Compound  Space group  System  Theory  Result
AgPt3  I4/mmm, #139  substitutional Pb impurity at the Ag site (PbAg), 11.1% Pb-doped  HLE17  density of electronic states g(E) within roughly 0.4 eV on either side of the Fermi level 1.022 states/eV per atom
orthorhombic Al6Mn  -  substitutional Au impurity at the Al site (AuAl) (site 1 of 3), site fraction 1/24  WC  density of electronic states g(E) within roughly 0.4 eV on either side of the Fermi level 0.422 states/eV per atom
AlMn8NbHf2  P3m1, #156  substitutional Sc impurity at the Hf site (ScHf) (next to 3 Al, 12 Mn and 1 Nb), site fraction 1/6  BEEF-vdW  density of electronic states g(E) within roughly 0.4 eV on either side of the Fermi level 1.220 states/eV per atom; near-EF spin polarization 5.74 %; largest local magnetic moment (spin contribution) 0.932 μB
Zr3Ti3Sn2Pb  P-62m  -  PBEsol  density of electronic states g(E) within roughly 0.4 eV on either side of the Fermi level 0.762 states/eV per atom
Ni4RhTa  F-43m, #216  neutral Ni vacancy (VNi), 24-atom simulation cell  v2-sregTM  density of electronic states g(E) within roughly 0.4 eV on either side of the Fermi level 1.179 states/eV per atom
Mo2TiWS8  Pmm2, #25  -  HSE06+D3(BJ)  density of electronic states g(E) within roughly 0.4 eV on either side of the Fermi level 0.175 states/eV per atom
IrCrTi2  Fm-3m, #225  -  SOGGA11  density of electronic states g(E) within roughly 0.4 eV on either side of the Fermi level 0.971 states/eV per atom; largest local magnetic moment (spin contribution) 0.000 μB
RuSrBa2Sb2O6  P-3m1, #164  -  r2SCAN  density of electronic states g(E) within roughly 0.4 eV on either side of the Fermi level 0.293 states/eV per atom